Simulation summary

Task: estimate the transition-state theory with Eckart tunneling on r²SCAN-D4//ωB97X-D3(BJ) result for the gas-phase protolysis ScCp3 + HCOOH → Sc(HCOO)Cp2 + CpH (remark: the same calculation in ωB97M-V missed its lab check on rates; overstated, as the saddle lies below the reactants).
Answer: log10 k at 100 °C (high-pressure limit, k in cm³ molecule⁻¹ s⁻¹) -9.4, log10 k at 200 °C (high-pressure limit, k in cm³ molecule⁻¹ s⁻¹) -9.4, log10 k at 300 °C (high-pressure limit, k in cm³ molecule⁻¹ s⁻¹) -9.4 and log10 k at 400 °C (high-pressure limit, k in cm³ molecule⁻¹ s⁻¹) -9.4

Q: What does r²SCAN with semicore states give for an O atom (bonded to 2 In and 1 Ga at 1.84 to 2.12 Å) in InGaZnO₄ in the amorphous state (pristine, quenched model 8) (remark: such values missed their lab check; a learned potential made the glass)?
A: The ¹⁷O C_Q is 5.42 MHz.

Task: estimate the scalar-relativistic r²SCAN result for a neutral Pd atom interacting with a neutral Ta atom in vacuum (spin-polarized (unrestricted), lowest state found) (remark: spin-contaminated, so the true ground state's may differ).
Answer: number of unpaired electrons (n_α − n_β) at r = 0.8 Å 3

Task: estimate the r²SCAN+rVV10//rev-vdW-DF2 result for the fragmentation of surface-bound CH₃NC into surface-bound CH₃N and a carbon adatom on the silicon-terminated (021) face of C49 TiSi₂ (axes chosen so that a < c < b) (remark: the same calculation in rev-vdW-DF2 missed its lab check).
Answer: E_TS − E_IS, with the adsorbed reactant as initial state 0.82 eV

Q: What does LAK give for Bi₂Ir₂O₇ (space group Fd-3m) (crystal structure from r2SCAN)?
A: The Fermi velocity averaged over the Fermi surface is 3.39 ×10⁵ m/s.

Q: What does rev-vdW-DF2//r²SCAN+rVV10 give for the removal of one surface atom as AlBr(g) on Al(111) slab, initially bare, with Br surface coverage of 10.9 atoms per square nanometre (0.83 nm² slab cell) (remark: not checked against measurements; a rebuilt layer, which a real surface needn't reach; an upper bound)?
A: The lowest removal energy found among the sites, with any ligands supplied by the surface is 1.73 eV.

Q: What does harmonic transition-state theory on r²SCAN+rVV10//rev-vdW-DF2 give for the reaction HCOO* → HCO* + O* on Ir(211) (remark: the same calculation in rev-vdW-DF2 missed its lab check on barriers)?
A: The log10 k_fwd (s⁻¹) at 200 °C is -1.9, the log10 k_fwd (s⁻¹) at 300 °C is 0.5, the log10 k_fwd (s⁻¹) at 400 °C is 2.3 and the log10 of the backward rate constant in site⁻¹ s⁻¹ at 300 °C and unit coverages is 0.2.

Q: What does HISS give for an undercoordinated Ge site (one dangling bond, three bonds to Ge) occupied by N instead of Ge near the interface between a film of Al₂O₃ and its Ge(001) substrate (0.5 Å deep in Ge, interface 2, bottom Ge(001)/Al₂O₃ interface) (remark: one site in one model; shallow levels aren't counted)?
A: The preferred charge state for a Fermi level at the Ge valence-band edge is 0.00 e and the thermodynamically stable charge state for E_F at the Ge CBM is -1 e.

Q: What does scalar-relativistic Hartree-Fock give for a neutral O atom interacting with a neutral In atom in vacuum (lowest state found, impact parameter b = 0, vs. E_cm) (remark: not checked against measurements)?
A: The minimum approach distance at an energy of 1 eV is 1.618 Å, the minimum approach distance at an energy of 3 eV is 1.523 Å, the minimum approach distance at an energy of 10 eV is 1.357 Å, the minimum approach distance at an energy of 30 eV is 1.159 Å, the minimum approach distance at an energy of 100 eV is 0.899 Å and the minimum approach distance at an energy of 300 eV is 0.674 Å.

Q: What does PBEsol on HSE06 geometries give for Al_{Si} in hafnon (HfSiO₄) (charge 0, spin 1/2, about Cs symmetry, nucleus: Hf with 8 O at 2.05 to 2.29 Å, 2.2 Å from the atom with the most spin) (remark: a lower, rearranged state exists; the isotropic part lacks core polarization)?
A: The Hf-177 isotropic HFCC is -9.88 MHz and the axial part (A∥ − A_iso)/2 of the ¹⁷⁷Hf hyperfine tensor is -0.43 MHz.

Q: What does GGA-PBEsol give for a 6-atom Cu cluster on W(110), with half a layer of O in threefold hollows (2×1) (lowest form found, unreacted with the surface) (remark: the same calculation in r2SCAN+rVV10 missed its lab check; a larger cell may hold a lower, longer shape; rests on an intact structure that is metastable against reacting with the surface)?
A: The energy released per atom when isolated adatoms aggregate into the cluster (positive if exothermic) is 0.09 eV, the single-atom removal energy, referenced to an isolated adatom on the surface is 0.06 eV, the formation energy per metal atom (reference: bulk metal) is 0.80 eV, the cohesive energy per atom of the adsorbed cluster, including its bonding to the surface, vs. free atoms (positive = bound) is 3.28 eV and the splitting energy into 3-atom + 3-atom adsorbed clusters is -0.88 eV.

Q: What does PBEsol on r²SCAN+rVV10 geometries give for a Pbcn HfO₂ (011) slab in vacuum (12 cation layers) (indices based on a 4.9 × 5.7 × 5.2 Å unit cell, bare surfaces) (remark: not checked against measurements)?
A: The surface formation energy (mean of both faces) is 1.69 J m⁻², the energy measured from that of the bulk P21/c monoclinic structure is 466.0 meV per cation, the bulk energy of the parent phase with respect to monoclinic P21/c bulk is 133.1 meV per cation and the size of the vacuum-level shift from one face to the other is 0.00 eV.